Computed values

| Crystal | Space group | Case | Functional | Result |
|---|---|---|---|---|
| rhombohedral BaBiO3 | R-3 | +3.6% shear strain between [0001] and [11-20] | DFT (PBEsol) | density of states within about 0.2 eV of the Fermi level 0.043 states/eV per atom; shear stress 1.263 GPa |
| Hf4RuRh | P4/mmm | - | SCAN | density of states within about 0.2 eV of the Fermi level 0.707 states/eV per atom |